Simulation summary

We ran WC on In2Ba3Ge4 in C2/m (remark: doubtful: it includes the strain energy of another functional's geometry) and found that its formation energy is -0.6 eV/atom. We ran GGA-PBEsol on Nb2Mn3Mo in R-3m and found that its elastic constant C13 is 170.2 GPa, its elastic constant C33 is 337.1 GPa, its elastic constant C44 is 66.07 GPa, its largest spin moment on one atom is 1.066 μB, its Poisson's ratio (Hill average) is 0.348 and its longitudinal speed of sound in a polycrystal is 6.015 km/s. When Pd2CoTi2Si4 in P-3m1 (constrained to the Ti2CoNi2Si4 lattice) is calculated with MVS, the calculated band gap is 0.0 eV. When Al4NiCo5Ta2 in I4/mmm is calculated with GGA-PBEsol, the elastic constant C33 is 319.7 GPa, the elastic constant C44 is 136.8 GPa, the Poisson's ratio (Hill average) is 0.278, the longitudinal speed of sound in a polycrystal is 6.106 km/s, the transverse speed of sound in a polycrystal is 3.384 km/s and the elastic Debye temperature is 488.7 K. When MnNi4 in I4/m is calculated with BEEF-vdW, the density of states within about 0.2 eV of the Fermi level is 1.095 states/eV per atom, the spin polarisation near the Fermi level is -56.38 % and the largest spin moment on one atom is 3.229 μB. Experimentally, Ni0.8Mn0.2 (alloy) has an ordered moment of 0.98 μB (for Mn, 96 K, in 20 kOe field, neutron diffuse scattering). When GaCo2Ir2Mn2Si in P-4m2 (biaxial ε_∥ = +0.75%, (001) plane) is calculated with GGA-PBEsol, the magnetic moment is 1.1 μB/atom. When Na2KP in R3m is calculated with GGA-PBEsol (remark: without LO-TO splitting), the highest zone-center phonon is 234 cm-1. When PdAuSn6 in R-3 is calculated with GGA-PBEsol, the density is 8.687 g/cm³, the mean distance to the nearest neighbour is 2.679 Å, the lattice constant a is 6.569 Å, the lattice constant c is 15.58 Å and the mean distance from the Au site to its 6 nearest neighbours is 2.779 Å. When NiPdScLi in F-43m is calculated with GGA-PBEsol, the density of states within about 0.2 eV of the Fermi level is 0.522 states/eV per atom, the mean Fermi velocity is 4.729 10⁵ m/s, the elastic constant C11 is 86.96 GPa, the elastic constant C12 is 107.9 GPa and the elastic constant C44 is 42.97 GPa. When FeLaSi3 in I4mm is calculated with r²SCAN, the density of states within about 0.2 eV of the Fermi level is 0.441 states/eV per atom. We ran PET-MAD-S 1.6 (machine-learned potential) on HgZrMg in P4/nmm (remark: doubtful: it relaxed to a cell whose proportions differ from the given one's by over 8%) and found that its elastic constant C44 is 56.56 GPa, its Poisson's ratio (Hill average) is 0.347, its longitudinal speed of sound in a polycrystal is 3.487 km/s, its transverse speed of sound in a polycrystal is 1.688 km/s and its elastic Debye temperature is 203.3 K. We ran MACE-MPA-0 (machine-learned potential) on YNa2KCl6 in R3 (biaxial ε_∥ = +1.5%, (0001) plane) and found that its energy relative to the unstrained cell is 1.177 meV/atom and its mean in-plane stress, positive in tension is 0.415 GPa.